First-principles data

Calculations on the reaction RuCl2(CO)3* + Al* → RuCl(CO)3* + AlCl* on Al-terminated RuAl(100) precovered with 14.9 Al per nm² (1.61 nm² cell) with r²SCAN+rVV10//rev-vdW-DF2 (remark: the same calculation in rev-vdW-DF2 missed its lab check on clean surfaces' barriers; the surface itself rearranges; the layer is metastable; no saddle was found on the path; the clean surface's cell may differ in width) yield a difference in the proposed energy profile's maximum, precovered minus clean surface, with the gas phase as energy zero of -0.69 eV.

With GGA-PBEsol, we obtain for the band of the symmetric N-H stretch of NH2 bonded to Hf (the higher in wavenumber of 2 such; one mode per cell) at the reacting site before the step N-HfCl(NH2)2* + NH3 → N-Hf(NH2)3* + HCl (earlier: HfCl4 binds at N-H and loses Cl as HCl, then NH3 replaces the grafted group's Cl with NH2, releasing HCl (twice)) on β-Si₃N₄(0001) covered with NH₂ (6.0 nm⁻²) and NH (6.0 nm⁻²) (1.5 nm² per periodic cell) an average length of the stretching bonds of 1.023 Å.

Calculations on Si–O bond cleavage in the aluminum silicate cluster model SiF₃–OAl(OH)₂(H₂O) by F⁻ in aqueous solution (microsolvated by 3 extra waters, 1 mol/L etchant, associative route) with r²SCAN-D4/SMD//B3LYP-D4 (remark: this method missed its lab check; the metal has fewer neighbors than in many solids, so may react far more easily than its film; the metal may hold too few waters; forms with a further bridge, which can be much lower, were left out) yield an effective activation Gibbs energy at 25 °C (maximum rise above the lowest preceding minimum, reactants included) of 30.4 kJ mol⁻¹ and a base-10 logarithm of the per-bond Eyring rate in s⁻¹ at 25 °C and an etchant concentration of 1 mol L⁻¹ of 7.5.

With transition-state theory with Eckart tunneling on r²SCAN-D4//ωB97X-D3(BJ), we obtain for the gas-phase ligand exchange via proton transfer RhF₆ + CH₃C(O)OH → Rh(CH₃C(O)O)F₅ + HF (remark: the same calculation in ωB97M-V missed its lab check on rates; overstated, as the saddle lies below the reactants) a log10 of the high-pressure-limit rate constant (cm³ molecule⁻¹ s⁻¹) at 100 °C of -21.1, a log10 of the high-pressure-limit rate constant (cm³ molecule⁻¹ s⁻¹) at 200 °C of -19.3, a log10 of the high-pressure-limit rate constant (cm³ molecule⁻¹ s⁻¹) at 300 °C of -18.0 and a log10 of the high-pressure-limit rate constant (cm³ molecule⁻¹ s⁻¹) at 400 °C of -17.2.

With rev-vdW-DF2//r²SCAN+rVV10, we obtain for the reaction O-H* + Ge(NMe2)4 → O-Ge(NMe2)3* + HNMe2 (first ligand exchange) on hydroxylated α-Al₂O₃(0001), with 15.3 bridging OH per nm² (A_cell = 1.37 nm²) (remark: r2SCAN+rVV10 missed its lab check on barriers) an activation energy Ea measured from the adsorbed state of 1.77 eV, an E(TS) − E(separated reactants) of 0.80 eV, an E(TS) − E(adsorbed products) of 1.83 eV and an overall ΔE‡ including the desorption step (greatest rise from any state to any that follows it) of 1.77 eV.

Calculations on a single Au adatom at a B step (with a triangular microfacet) of Al(111) with GGA-PBEsol yield an adsorption energy difference between the foot of the step and the terrace (step minus terrace, negative if the step is favored) of -0.908 eV.

Calculations on the etch step (*Ge)GeF3 + Br(g) → *Ge• + GeBrF3(g) (Br• breaking the last Ge-Ge back bond; once the site has reacted with 2 F2) on Ge(110) with a full layer of F, one on each top Ge atom (1.36 nm² slab cell) with HSE06-D3(BJ)//r²SCAN+rVV10 with a ωB97M-V cluster correction (remark: not checked against measurements; without the halogen atom's spin-orbit coupling) yield an adsorption energy before reaction (negative if bound) of -0.16 eV.

Calculations on the reaction ZrI2* + 2 F* → Zr vacancy + ZrF2I2(g) at a top Zr atom (originally bonded to 6 F) on (1̄11)-oriented β-ZrF₄ surface (1.80 nm² slab cell) with RPBE//r²SCAN+rVV10 (remark: not checked against measurements) yield an etch product desorption energy of -0.42 eV.